Task: estimate the r²SCAN+U result for Li$_{7}$Co$_{5}$O$_{12}$ [P-1].
Answer: CBM effective mass 12.00 m_0

Q: What does r²SCAN+rVV10 give for Rb$_{2}$KAg$_{3}$P$_{2}$ [R-3m]?
A: The n(P 3p) per atom summed over filled states is 4.4 and the band center ε_3p − E$_{VBM}$ of occupied P states is -1.32 eV.

Q: What does r2SCAN meta-GGA give for Y2Pt4InGa3 [P-4m2]?
A: The n(In 5p) per atom summed over filled states is 2.2, the occupied In 5p band centre relative to E$_{F}$ is -3.85 eV, the n(Ga 4s) per atom summed over filled states is 1.2, the occupied Ga 4s band centre relative to E$_{F}$ is -7.15 eV, the n(Ga 4p) per atom summed over filled states is 2.3 and the occupied Ga 4p band centre relative to E$_{F}$ is -3.61 eV.

Task: estimate the r²SCAN+rVV10 result for BrCl$_{3}$F$_{4}$ [P-1].
Answer: volume per atom 20.5 Å^3/atom

Q: What does r2SCAN meta-GGA give for La$_{2}$MnRh$_{3}$Sb$_{4}$ [P-4m2]?
A: The n(La 5d) per atom summed over filled states is 2.2, the occupied La 5d band centre relative to E$_{F}$ is -2.45 eV, the n(La 4f) per atom summed over filled states is 0.2, the occupied La 4f band centre relative to E$_{F}$ is -1.60 eV, the n(Mn 3d) per atom summed over filled states is 5.5 and the occupied Mn 3d band centre relative to E$_{F}$ is -3.40 eV.

Task: estimate the r2SCAN meta-GGA result for CrMn$_{2}$Si$_{6}$ [C222].
Answer: effective hole mass parallel to b 1.2 m_0, m*$_{h}$,a 2.0 m_0 and effective mass of holes in the c direction 8.8 m_0

Task: estimate the r2SCAN meta-GGA result for gamma-Sr$_{3}$WO$_{6}$.
Answer: mean Bader effective charge Q$_{B}$ of Sr 1.62 e, mean Bader effective charge Q$_{B}$ of W 3.12 e and mean Bader effective charge Q$_{B}$ of O -1.33 e

Task: estimate the r2SCAN meta-GGA result for CaPdSb [Pnma].
Answer: intraband plasma frequency 3.74 eV, root-mean-square Fermi velocity 5.21 ×10⁵ m/s, bulk resistivity × electron mean free path 19.1 ×10⁻¹⁶ Ω m², minimum plasma frequency 3.00 eV, highest plasma frequency ω$_{p}$ in any direction 4.65 eV and product of resistivity and electron mean free path along the most favourable axis 12.0 ×10⁻¹⁶ Ω m²